First-principles data

Sr4Ta25O40 (P2/m)
functional: r²SCAN
ratio of the two largest principal plasma energies (smaller/larger): 0.77
planar-surface αs: 69 %
visible light transmittance of a film 10 nm thick: 44 %
plasmonic quality factor −ε1/ε2 at 633 nm: 0.00
reflectance at 633 nm: 31 %
reflectance contrast between polarisations at 633 nm: 17 points

ordered MgSe0.75S0.25 (R3m)
functional: HSE
ΔEf: -1.44 eV per atom